Computed values

Q: What does DFT-r2SCAN give for a Nb₈Ir(110) slab [No. 139] (20.5 Å film)?
A: The density of states within about 0.2 eV of the Fermi energy is 0.832 states/eV per atom.

Q: What does DFT-PBEsol give for a (0001) thin film of TaAlSi (about 11 Å thick, with Ga for the outermost Al) (remark: doubtful: the average over energy may be far from the value at the Fermi level itself, and can even change the other way)?
A: The density of states within about 0.2 eV of the Fermi energy is 0.492 states/eV per atom.